Simulation summary

Calculations on Bi3Se3Te (P21/m) with DFT-HSE06 yield a calculated bandgap energy of 0.00 eV. With DFT-HSE06, we obtain for Mo4Nd2O15 (P-1) (remark: 4f levels left out) a calculated bandgap energy of 3.87 eV. Calculations on La2CuGaS5 (Cmc21) with DFT-HSE06 yield a calculated bandgap energy of 1.90 eV. With r²SCAN+rVV10, we obtain for caesium silver bismuth iodide (Fm-3m) a calculated bandgap energy of 1.03 eV. Calculations on C14H8F16I2N2 (P-1) with DFT-HSE06 yield a calculated bandgap energy of 5.48 eV. Calculations on SeTeZn2 (Cm) with DFT-HSE06 yield a calculated bandgap energy of 2.11 eV. Experimentally, ZnSe0.5Te0.5 (alloy, F-43m) has a band gap of 2.3 eV. Calculations on Na3Mg2CoO6 (C2/m) with DFT-HSE06 yield a calculated bandgap energy of 2.13 eV. With DFT-HSE06, we obtain for Br2IIn (C2/m) a calculated bandgap energy of 2.97 eV. With DFT-HSE06, we obtain for CsF2FeHO4P (C2221) a calculated bandgap energy of 4.34 eV. With DFT-HSE06, we obtain for AgCl5LaRb (C2/c) a calculated bandgap energy of 4.97 eV. Calculations on BaC2CoO6 (P-1) with DFT-HSE06 yield a calculated bandgap energy of 4.78 eV. Calculations on Cs5IP2 (I4/mcm) with DFT-HSE06 yield a calculated bandgap energy of 0.78 eV. Calculations on Cu2GeSSe2 (Cmc21) with DFT-HSE06 yield a calculated bandgap energy of 0.97 eV. With DFT-HSE06, we obtain for AgCsPu2S4 (Cmcm) a calculated bandgap energy of 1.24 eV. With r²SCAN+rVV10, we obtain for Ba2Hf3Se8 (C2/m) a calculated bandgap energy of 1.61 eV. Calculations on GeInLa (P3m1) with DFT-HSE06 yield a calculated bandgap energy of 0.00 eV.